Computed values

1. Cr4SiS8 (space group F-43m): r2SCAN+U shear modulus 37 GPa, Young's modulus of elasticity 95 GPa
2. Ta3S4 (space group P63/m, #176): r2SCAN+rVV10 shear modulus 59 GPa, Young's modulus of elasticity 151 GPa
3. Y2Mo4O15 (space group P21/c, #14): r2SCAN shear modulus 28 GPa, Young's modulus of elasticity 71 GPa
4. Dy2(CN2)NBr (space group Cmmm, #65): r2SCAN+rVV10 shear modulus 37.2 GPa, Young's modulus of elasticity 99.1 GPa
5. Ti2Nb2C3 (space group R-3m, #166): r2SCAN shear modulus 154 GPa, Young's modulus of elasticity 382 GPa
6. Be5Te3Se2 (space group I-4m2, #119): r2SCAN shear modulus 47 GPa, Young's modulus of elasticity 114 GPa
7. PtTe5 (space group P-3m1, #164): r2SCAN shear modulus 14 GPa, Young's modulus of elasticity 34 GPa
8. SrCa3V4O12 (space group Pm): r2SCAN+U+rVV10 shear modulus 98 GPa, Young's modulus of elasticity 249 GPa
9. Sr2Pd4P3 (space group I-4m2, #119): r2SCAN shear modulus 42 GPa, Young's modulus of elasticity 112 GPa
10. Tl3Pb4Bi (space group Pmna): r2SCAN+rVV10 shear modulus 9 GPa, Young's modulus of elasticity 25 GPa
11. Sr2PbO4 (space group Pbam, #55): r2SCAN shear modulus 50 GPa, Young's modulus of elasticity 128 GPa
12. Zr2SnGe3 (space group Pmma, #51): r2SCAN shear modulus 68 GPa, Young's modulus of elasticity 169 GPa